Crystal	Space group	Case	Theory	Remark	Result
Pb<sub>2</sub>BiAsS<sub>6</sub>	C2/m, monoclinic	-	DFT (LDA)	doubtful: it includes the strain energy of another functional's geometry	formation energy -0.20 eV/atom
MnCoS<sub>2</sub>	R-3m, rhombohedral	+2% uniaxial strain along [0001]	DFT-PBEsol	-	lattice constant a 3.400 Å; lattice constant c 16.30 Å; density 5.436 g/cm³; mean distance to the nearest neighbour 2.350 Å; shortest distance from S to its first shell of neighbours 2.310 Å; longest distance from S to its first shell of neighbours 2.470 Å
KEuAg2As2	No. 164	-	DFT-PBEsol	-	net magnetic moment 1.05 μB/atom
SnSiO<sub>4</sub>	Cmmm, orthorhombic	+2% biaxial strain in the (001) plane	PBE+D3	-	energy relative to the unstrained cell 8.994 meV/atom; mean in-plane stress, positive in tension 6.800 GPa
YScAlN<sub>3</sub>	P3m1, trigonal	-	PET-OMat-S (machine-learned potential)	-	lowest optical phonon at the zone centre (negative if imaginary) 139.3 cm⁻¹
Ta<sub>2</sub>NbN<sub>3</sub>	Cm, monoclinic	+2% biaxial strain in the (001) plane	revTPSS	-	volume 11.2 Å³/atom
Cd<sub>2</sub>InAl<sub>3</sub>O<sub>8</sub>	Cm, monoclinic	-	DFT-PBEsol	-	formation energy -2.17 eV/atom
Au<sub>3</sub>CuIn<sub>4</sub>	P2/m, monoclinic	-	PET-MAD-S 1.6 (machine-learned potential)	doubtful: it relaxed to a cell whose proportions differ from the given one's by over 8%	lowest optical phonon at the zone centre (negative if imaginary) 35.75 cm⁻¹
Cu<sub>3</sub>Sn	P-6m2, hexagonal	-	DFT (LDA)	doubtful	mean Fermi velocity 8.150 10⁵ m/s
NbWMo<sub>2</sub>S<sub>8</sub>	P3m1, trigonal	-	PBE+D3(BJ)	-	volume 17.6 Å³/atom
ZrCo<sub>6</sub>Ge<sub>3</sub>Si<sub>3</sub>	P-6m2, hexagonal	+2.4% biaxial strain in the (0001) plane, other dimensions held	DFT-PBEsol	doubtful: the average over energy may be far from the value at the Fermi level itself, and can even change the other way	density of states within about 0.4 eV of the Fermi level 0.726 states/eV per atom
KTlCl2	P-3m1	-	PBE0	-	calculated band gap 5.42 eV